First-principles data

KAg2PS4 [I-42m, #121] / r²SCAN+D4 / calculated min. direct gap 1.97 eV
Hg3AsS4Cl [P63mc, #186] / optB88-vdW / formation energy from the elements -0.28 eV/atom
hübnerite (manganese tungstate) / BLYP / highest zone-centre mode frequency (LO/TO splitting included) 780 cm-1
orthorhombic lanthanum gallate / MS2 / a-axis length 5.500 Å / length of lattice vector b 7.785 Å / unit-cell parameter c 5.508 Å; vs expt.: a = 3.89 Å (perovskite, on the paper's own axes)